Calculated properties

* reaction H2* → 2 H* on Rh(111) precovered with 2.5 Me-amd per nm², 1.57 nm² cell, Me-amd: N,N'-dimethylacetamidinate: RPBE//rev-vdW-DF2 (remark: not checked against measurements; it may split as it lands) reaction energy (each species adsorbed separately) -0.65 eV
* the reaction Al(C2H5)2I* → Al(C2H5)2* + I* on Al/Cu-terminated θ-CuAl2(101): r²SCAN+rVV10//rev-vdW-DF2 (remark: this method puts whole depositions too far uphill; a bond is so stretched that an adsorbate may be little more than its pieces) reaction energy (each species adsorbed separately) 0.11 eV
* the reaction Ir(MeCp)* + O* → Ir* + cyclo[C(CH3)CH(O)CHCHCH]* on Ir(100): rev-vdW-DF2 (remark: this method puts whole depositions too far uphill) reaction energy (each species adsorbed separately) 0.69 eV
* the reaction Zr(CH3O)(MeCp)(CH3)* → Zr(CH3O)(MeCp)* + CH3* on Al-terminated D023-ZrAl3(110): r²SCAN+rVV10//rev-vdW-DF2 (remark: this method puts whole depositions too far uphill) reaction energy (each species adsorbed separately) -0.20 eV
* reaction Al(acac)(CH3)2* → Al(acac)(CH3)* + CH3* on Al/Ru-terminated RuAl(110), acac: acetylacetonate: optB88-vdW//rev-vdW-DF2 (remark: this method puts whole depositions too far uphill) reaction energy (each species adsorbed separately) -0.02 eV
* the reaction Pt(CH3)3(Cp)* → Pt(cyclo[CCHCHCHCH])(CH3)3* + H* on Pt(111): r²SCAN+rVV10//rev-vdW-DF2 (remark: this method puts whole depositions too far uphill; an adsorbate's ring lies on the surface, and has nearly left its metal; a pose with a barely broken bond is lower) reaction energy (each species adsorbed separately) -1.93 eV
* reaction Ti(CH3)(Cp)* → Ti(CH3)* + (Cp)* on Si/Ti-terminated Ti5Si3(0001): rev-vdW-DF2 (remark: this method puts whole depositions too far uphill; the program warned about an electronic state) reaction energy (each species adsorbed separately) 0.23 eV
* reaction of adsorbed Al(C2H5) with adsorbed H to form adsorbed Al and adsorbed C2H6 on Al-terminated NiAl(100): RPBE//rev-vdW-DF2 (remark: this method puts whole depositions too far uphill) reaction energy (each species adsorbed separately) 0.34 eV